We ran LDA on the hafnium tungsten oxide Hf₇W₆O₃₀ [P3] and found that its electronic density of states near the Fermi level (within about 0.4 eV) is 0.200 states/eV per atom.
We ran HSE06 on the Lu-Zn-Ni compound Lu₂ZnNi₂ [Immm] (-3% uniaxial deformation along [100]) and found that its computed energy band gap is 0.00 eV.
When Li9NTe3 [Pm-3m] is calculated with HSE06, the mean atomic volume is 17.0 Å3/atom.
When Mg1 Mn4 Se1 Te4 [R3m] is calculated with r2SCAN, the D_calc is 4.425 g/cm^3, the mean NN distance is 2.703 Å, the unit-cell parameter a is 4.457 Å, the c-axis lattice parameter is 54.54 Å and the mean distance between the manganese site and the 4 closest atoms is 2.720 Å.
When the calcium copper arsenide CaCu₄As₂ [R3̄m] (sheared by +3.6% between the [112̄0] and [11̄00] axes) is calculated with OFR2, the electronic density of states near the Fermi level (within about 0.2 eV) is 0.206 states/eV per atom.
We ran rVV10 on Mo1 Re2 Se4 Te2 [P3m1] and found that its heat of formation is -0.05 eV/atom.
When the strontium copper oxide Sr₂Cu₃O₅ [Cmmm] (-0.8% uniaxial deformation along [100]) is calculated with PBEsol, the electronic density of states near the Fermi level (within about 0.2 eV) is 0.313 states/eV per atom, the strain energy Es is 0.531 meV per atom and the applied uniaxial stress (σ > 0 for tension) is -1.559 GPa.
When the indium gallium aluminum arsenide InGa₂AlAs₄ [Pm] (+1.5% uniaxial deformation along [100]) is calculated with PBEsol, the mean atomic volume is 24.4 Å3/atom.
We ran PBEsol on TiCuNiGa [F-43m] (remark: without LO-TO splitting) and found that its highest phonon wavenumber at q = 0 (without LO–TO splitting) is 256 cm⁻¹.
We ran PBEsol+DMFT on the molybdenum manganese arsenide MoMnAs [P4/nmm] and found that its largest persistent d-electron local moment in the paramagnet is 2.999 Bohr magnetons and its maximum short-time (τ = 0) d-shell moment is 3.289 Bohr magnetons.
When the manganese cobalt germanide Mn₂CoGe [P4/mmm] is calculated with HSE12 (remark: doubtful: it relaxed to a cell whose proportions differ from the given one's by over 8%), the mean atomic volume is 15.2 Å3/atom.
When the Cs-Au compound CsAu [Pm3̄m] (at 4 gigapascals) is calculated with WC, the harmonic mean of the directional hole effective masses is 0.070 m₀.